Simulation summary

| Formula | Space group | Case | Method | Remark | Result |
|---|---|---|---|---|---|
| the reaction SiH3CH3* → CH3* + SiH3* on Co/Si-terminated CoSi(100) precovered with 6.8 CH3 per nm² | - | 1.17 nm² cell | harmonic transition-state theory on rev-vdW-DF2 | this method missed its lab check on clean surfaces' barriers; the layer rearranges into a higher form than its reference, and a lower one may exist | log10 k_fwd (s⁻¹) at 200 °C -2.1; log10 k_fwd (s⁻¹) at 300 °C 0.4; log10 k_fwd (s⁻¹) at 400 °C 2.2; log10 of the backward rate constant in site⁻¹ s⁻¹ at 300 °C and unit coverages 5.2; base-10 logarithm of the reaction probability per incident gas molecule at 300 °C, if not blocked by the layer -13.5 |
| cubic Y2O3 | Ia-3 | Zn on Y's site, charge +1, spin 1, on the Y site with 6 O at a mean 2.28 Å, about C2 symmetry, nucleus: Y with 6 O at 2.23 to 2.36 Å, 2.36 Å from the atom with the most spin, mean of 2 alike | r2SCAN on HSE06 geometries | a lower, rearranged state exists | atomic spin population (Voronoi partitioning) -0.007 electrons |
| amorphous In-Zn-O with In:Zn = 1:1 | - | In atom (bonded to 5 O; 2.59 Å from the defect) at interstitial H (charge -1; as a hydroxyl; nearest metals Zn at 2.5 Å, In at 2.6 Å, In at 2.8 Å, Zn at 2.8 Å and In at 3.5 Å) | LAK on r2SCAN geometries | such values missed their lab check, which had only other elements; a learned potential made the glass; it may ionize in a larger cell; metals trap two of the electrons, and in HSE06 such forms are almost never as stable as charge +1; includes a lasting rearrangement of the glass; the sign means little, as η is near 1 | indium-115 quadrupolar coupling C_Q 200 MHz |
| the reactant complex of the gas-phase protolysis MoO2I2 + HN(CH3)2 → MoO2(N(CH3)2)I + HI | - | singlet | PW6B95-D3(BJ)//ωB97X-D3(BJ) | not checked against measurements | 298 K enthalpy referenced to the isolated reactants -78.6 kJ mol⁻¹ |
| polar orthorhombic (Pca21) ZrO₂ with C on 3.12% of the anion sites and compensating vacancies on 3.12% of the O sites | - | no external stress, supercell composition Zr₃₂C₂O₆₀ | r²SCAN | not checked against measurements | unit-cell edge length a 5.260 angstrom; unit-cell edge b 5.098 angstrom; unit-cell dimension along the c axis 5.119 angstrom |
| initially adsorbate-free Al(110) slab with Br added at an areal density of 4.4 nm⁻² | - | recoil ejection of AlBr from the surface, kick along the outward normal to the group AlBr as a whole with ligands that it shared with its neighbours, which has 7 Al-Al and 1 Br-Al bonds to the surface and whose Al lies 2.40 Å below the highest atom, 0.90 nm² cell at 0 K | PBEsol on r2SCAN geometries | the same calculation in r2SCAN missed its lab check on differences between elements' cohesive energies | energy to remove a neutral AlBr fragment to infinity without any relaxation 2.76 eV |
| a C dangling bond (backed by three Si) near the interface of SiO2 on the polar faces of 4H-SiC | - | 0.8 Å into the 4H-SiC from interface 2, the C face, (000-1), of 4H-SiC against SiO2, total charge 0, reaction: C-H + NH3 → C-NH2 + H2 | RPBE | one path at one site in one model; not checked against measurements | ETS − EIS 4.68 eV; reverse barrier 3.06 eV; energy difference between final and initial states, E_f − Ei 1.62 eV |
| conversion of H₂O and Si(OH)₃(SiH₂SiH₃) to Si(OH)₄ and Si₂H₆ in an aqueous medium | - | non-ionized species at 1 mol·L⁻¹ in pure water, solvent not modeled explicitly | ωB97M-V/SMD//B3LYP-D4 | checked against only a few measurements | change in Gibbs energy on reaction at 25 °C -126.5 kJ mol⁻¹; ΔE_rxn (electronic) -108.6 kJ mol⁻¹ |
| MoSi₂(110) surface step CH₃CH₂CH(a) → CH₃CH₂C(a) + H(a) (tetragonal phase, Mo/Si-terminated) | - | - | harmonic transition-state theory on RPBE//rev-vdW-DF2 | - | log10 k_fwd (s⁻¹) at 200 °C 12.4; log10 k_fwd (s⁻¹) at 300 °C 12.6; log10 k_fwd (s⁻¹) at 400 °C 12.8; log10 of the backward rate constant in site⁻¹ s⁻¹ at 300 °C and unit coverages 6.6 |
| gaseous Mo(cod)(CO)2 | - | name: dicarbonyl(1,5-cyclooctadiene)molybdenum | G0W0@ωB97X-D3(BJ)//ωB97X-D3(BJ) | not checked against measurements | binding energy of occupied level 13, counted from the highest, with levels of like energy grouped 14.2 eV; binding energy of occupied level 14, counted from the highest, with levels of like energy grouped 14.4 eV; binding energy of occupied level 15, counted from the highest, with levels of like energy grouped 14.8 eV; binding energy of occupied level 16, counted from the highest, with levels of like energy grouped 15.6 eV; binding energy of occupied level 17, counted from the highest, with levels of like energy grouped 16.6 eV; binding energy of occupied level 18, counted from the highest, with levels of like energy grouped 17.3 eV |
| N diffusion along the coincidence interface of Ru(0001) with β-Si3N4(0001) | - | coincidence-site match of 25:3 surface cells, θ = 30°, Si₃N₄ strain 2.6%, 2.6% | r²SCAN | this method missed its lab check; an idealized interface | N interstitial migration barrier along [2-1-10] 2.57 eV; N interstitial migration barrier along [01-10] 2.57 eV |
| ligand-exchange pathway from GeH₃CH₂CH₃ + Zn(C₂H₅)₂ to GeH₂(CH₂CH₃)₂ + ZnH(C₂H₅) in the gas phase | - | - | PW6B95-D3(BJ)//ωB97X-D3(BJ) | not checked against measurements | ΔHr(T = 298 K) -11.8 kJ mol⁻¹ |